First-principles data

MgHf5Ni6 [Immm, No. 71] by MACE-MPA-0 (machine-learned potential) → elastic Debye temperature 253.2 K
ScAu2Si [Cmcm, No. 63], (001) facet, thickness t = 6.9 Å by HSE06 → work function 4.84 eV